DFT results

formula; symmetry; functional; remark; volume [Å³/atom]
W5AlTa4; P4/mmm, tetragonal; r2SCAN; -; 16.5
Co6RhRu3; P3m1, trigonal; PBEsol; doubtful; 11.7
Cd5MgSe3Te3; Pm, monoclinic; r2SCAN-L; -; 31.8
AuFeSb4; P2/m, monoclinic; PBEsol; -; 22.4
SrPbW2O8; I-4; PET-MAD-S 1.6 (machine-learned potential); -; 14.8
MgBaNH; P63mc, hexagonal; LDA; -; 16.9
TiCrIr6; P4/mmm; PBEsol; -; 13.8
Ca4PSe2Cl; I4/mmm; SCAN+rVV10; -; 25.3